Calculated properties

Formula & Symmetry & System & Theory & Result \\
\hline
InGa2Al2As5 & I-4m2 & (001) biaxial strain, ε = +1% & PBEsol & hole mass (harmonic mean over directions) 0.106 m_e; energy relative to the unstrained cell 1.335 meV/atom; mean in-plane stress, positive in tension 0.948 GPa \\
Sc8AlInN10 & P4/m & strained +3% in shear between [110] and [001] & PBEsol & hole mass (harmonic mean over directions) 0.410 m_e; energy relative to the unstrained cell 5.085 meV/atom; shear stress 4.892 GPa \\